Computed values

At the HSE06 level, an In atom (bonded to 6 O at 2.12 to 2.27 Å; 6.6 Å into the amorphous In3GaZn2O8 from the interface) in a stack of a-HfO2/a-In3GaZn2O8 stack (remark: one small model of the interface) shows an IAO partial charge on In in the ground state of 1.24 e.